Simulation summary

1. cyclo[CH2CH2CH2CH2CHCH] adsorbed on Mo/Si-terminated tetragonal MoSi2(110): detailed balance with unit sticking on optB88-vdW//rev-vdW-DF2 (remark: the same calculation in rev-vdW-DF2 missed its lab check on binding energies) log10 of the desorption rate constant in s⁻¹ (200 °C) 4.6, log10 of the desorption rate constant in s⁻¹ (300 °C) 7.0, log10 of the desorption rate constant in s⁻¹ (400 °C) 8.6
2. adsorbed CHCCCH on Rh(100): detailed balance with unit sticking on optB88-vdW//rev-vdW-DF2 (remark: the same calculation in rev-vdW-DF2 missed its lab check on binding energies) log10 of the desorption rate constant in s⁻¹ (200 °C) -32.2, log10 of the desorption rate constant in s⁻¹ (300 °C) -23.4, log10 of the desorption rate constant in s⁻¹ (400 °C) -17.3
3. AlH2(iPr-amd) adsorbed on Al/Co-terminated CoAl(110), iPr-amd: N,N'-diisopropylacetamidinate: detailed balance with unit sticking on RPBE//rev-vdW-DF2 (remark: the same calculation in rev-vdW-DF2 missed its lab check on binding energies) log10 of the desorption rate constant in s⁻¹ (400 °C) -0.5
4. Co(Me-amd)2 adsorbed on Co/Si-terminated CoSi(100), Me-amd: N,N'-dimethylacetamidinate: detailed balance with unit sticking on r2SCAN+rVV10//rev-vdW-DF2 (remark: the same calculation in rev-vdW-DF2 missed its lab check on binding energies; the energy of spin polarization is rev-vdW-DF2's; may be bound too weakly, as this method favours another spin; the slab's lower magnetic state isn't used) log10 of the desorption rate constant in s⁻¹ (300 °C) -19.6
5. HF adsorbate on the Si termination of HfSi(210) (axis convention b < c < a): detailed balance with unit sticking on rev-vdW-DF2 (remark: this method missed its lab check on binding energies) log10 of the desorption rate constant in s⁻¹ (200 °C) 8.3, log10 of the desorption rate constant in s⁻¹ (300 °C) 9.4, log10 of the desorption rate constant in s⁻¹ (400 °C) 10.2
6. PtI2 adsorbed on Pt(111): detailed balance with unit sticking on RPBE//rev-vdW-DF2 (remark: the same calculation in rev-vdW-DF2 missed its lab check on binding energies) log10 of the desorption rate constant in s⁻¹ (200 °C) -10.7, log10 of the desorption rate constant in s⁻¹ (300 °C) -5.9, log10 of the desorption rate constant in s⁻¹ (400 °C) -2.5
7. Al(Me-amd)(C2H5)2 adsorbed on Al-terminated θ-CuAl2(001), Me-amd: N,N'-dimethylacetamidinate: detailed balance with unit sticking on r2SCAN+rVV10//rev-vdW-DF2 (remark: the same calculation in rev-vdW-DF2 missed its lab check on binding energies) log10 of the desorption rate constant in s⁻¹ (200 °C) 0.8
8. AlF₂I* on Al-terminated NiAl(100): detailed balance with unit sticking on RPBE//rev-vdW-DF2 (remark: the same calculation in rev-vdW-DF2 missed its lab check on binding energies) log10 of the desorption rate constant in s⁻¹ (200 °C) -4.7, log10 of the desorption rate constant in s⁻¹ (300 °C) -0.9, log10 of the desorption rate constant in s⁻¹ (400 °C) 1.7
9. SiH₃I* on Si-terminated Mo₅Si₃(110): detailed balance with unit sticking on r2SCAN+rVV10//rev-vdW-DF2 (remark: the same calculation in rev-vdW-DF2 missed its lab check on binding energies; some starts fell apart, so it may be short-lived) log10 of the desorption rate constant in s⁻¹ (200 °C) 0.6, log10 of the desorption rate constant in s⁻¹ (300 °C) 3.4, log10 of the desorption rate constant in s⁻¹ (400 °C) 5.3
10. AlH(CH₃)₂* on Al-terminated Ni₂Al₃(101̄1): detailed balance with unit sticking on rev-vdW-DF2 (remark: this method missed its lab check on binding energies) log10 of the desorption rate constant in s⁻¹ (200 °C) -1.6, log10 of the desorption rate constant in s⁻¹ (300 °C) 1.6, log10 of the desorption rate constant in s⁻¹ (400 °C) 3.8
11. AlI adsorbed on Al-terminated D023-ZrAl3(110): detailed balance with unit sticking on r2SCAN+rVV10//rev-vdW-DF2 (remark: the same calculation in rev-vdW-DF2 missed its lab check on binding energies) log10 of the desorption rate constant in s⁻¹ (200 °C) -9.6, log10 of the desorption rate constant in s⁻¹ (300 °C) -5.1, log10 of the desorption rate constant in s⁻¹ (400 °C) -2.0
12. Al(CH₃)ClF/RuAl(110) with mixed Al/Ru termination: detailed balance with unit sticking on rev-vdW-DF2 (remark: this method missed its lab check on binding energies) log10 of the desorption rate constant in s⁻¹ (200 °C) -2.6, log10 of the desorption rate constant in s⁻¹ (300 °C) 0.9, log10 of the desorption rate constant in s⁻¹ (400 °C) 3.3
13. MoO2(acac)2 adsorbed on Mo(321), acac: acetylacetonate: detailed balance with unit sticking on r2SCAN+rVV10//rev-vdW-DF2 (remark: the same calculation in rev-vdW-DF2 missed its lab check on binding energies; some starts fell apart, so it may be short-lived) log10 of the desorption rate constant in s⁻¹ (200 °C) -64.3, log10 of the desorption rate constant in s⁻¹ (300 °C) -49.3, log10 of the desorption rate constant in s⁻¹ (400 °C) -38.8
14. adsorbed NHNH on Ir(100): detailed balance with unit sticking on optB88-vdW//rev-vdW-DF2 (remark: the same calculation in rev-vdW-DF2 missed its lab check on binding energies) log10 of the desorption rate constant in s⁻¹ (200 °C) -14.7, log10 of the desorption rate constant in s⁻¹ (300 °C) -9.0, log10 of the desorption rate constant in s⁻¹ (400 °C) -5.0
15. Ti(CH3CH(CH3)O)4 adsorbed on Si-terminated C54-TiSi2(111): detailed balance with unit sticking on optB88-vdW//rev-vdW-DF2 (remark: the same calculation in rev-vdW-DF2 missed its lab check on binding energies) log10 of the desorption rate constant in s⁻¹ (200 °C) -1.3, log10 of the desorption rate constant in s⁻¹ (300 °C) 2.5, log10 of the desorption rate constant in s⁻¹ (400 °C) 5.2
16. HfCpCl3 adsorbed on Hf/N-terminated HfN(100): detailed balance with unit sticking on rev-vdW-DF2 (remark: this method missed its lab check on binding energies) log10 of the desorption rate constant in s⁻¹ (200 °C) -17.2, log10 of the desorption rate constant in s⁻¹ (300 °C) -10.9, log10 of the desorption rate constant in s⁻¹ (400 °C) -6.5
17. Ti(N(CH₃)₂)2Cl₂ adsorbed on the mixed Si/Ti-terminated (0001) surface of Ti₅Si₃: detailed balance with unit sticking on rev-vdW-DF2 (remark: this method missed its lab check on binding energies) log10 of the desorption rate constant in s⁻¹ (200 °C) -14.3, log10 of the desorption rate constant in s⁻¹ (300 °C) -8.2, log10 of the desorption rate constant in s⁻¹ (400 °C) -3.9
18. Ni(PF3)4 adsorbed on Ni/Si-terminated NiSi(010) (axes b < a < c): detailed balance with unit sticking on optB88-vdW//rev-vdW-DF2 (remark: the same calculation in rev-vdW-DF2 missed its lab check on binding energies; the surface itself rearranges) log10 of the desorption rate constant in s⁻¹ (200 °C) 11.5, log10 of the desorption rate constant in s⁻¹ (300 °C) 12.4, log10 of the desorption rate constant in s⁻¹ (400 °C) 13.0
19. Al(dmap)Cl2 adsorbed on Al/Cu-terminated η2-CuAl(001) (axes b < c < a), dmap: 1-dimethylamino-2-propoxide: detailed balance with unit sticking on r2SCAN+rVV10//rev-vdW-DF2 (remark: the same calculation in rev-vdW-DF2 missed its lab check on binding energies) log10 of the desorption rate constant in s⁻¹ (200 °C) -4.3, log10 of the desorption rate constant in s⁻¹ (300 °C) -0.4, log10 of the desorption rate constant in s⁻¹ (400 °C) 2.3
20. AlH₂(Me-amd)/Co(0001), Me-amd: N,N'-dimethylacetamidinate: detailed balance with unit sticking on r2SCAN+rVV10//rev-vdW-DF2 (remark: the same calculation in rev-vdW-DF2 missed its lab check on binding energies) log10 of the desorption rate constant in s⁻¹ (200 °C) -6.2, log10 of the desorption rate constant in s⁻¹ (300 °C) -1.7, log10 of the desorption rate constant in s⁻¹ (400 °C) 1.4
21. Ru(acac)2(CO)2 adsorbed on Ru(10-11), acac: acetylacetonate: detailed balance with unit sticking on optB88-vdW//rev-vdW-DF2 (remark: the same calculation in rev-vdW-DF2 missed its lab check on binding energies) log10 of the desorption rate constant in s⁻¹ (200 °C) -25.0, log10 of the desorption rate constant in s⁻¹ (300 °C) -16.7, log10 of the desorption rate constant in s⁻¹ (400 °C) -10.9
22. adsorbed CH₃C(CH₂)OH on W(110): detailed balance with unit sticking on rev-vdW-DF2 (remark: this method missed its lab check on binding energies) log10 of the desorption rate constant in s⁻¹ (200 °C) -3.5, log10 of the desorption rate constant in s⁻¹ (300 °C) 0.3, log10 of the desorption rate constant in s⁻¹ (400 °C) 2.9